DFT results

Formula, Functional, Remark, Activation barrier from the adsorbed reactant [eV], Energy of the transition state relative to the gas-phase reactant [eV]
CH3CHCH2(ads) → CH3CHCH(ads) + H(ads) on the Ru(10-11) surface, optB88-vdW//rev-vdW-DF2, the same calculation in rev-vdW-DF2 missed its lab check, 0.39, -1.13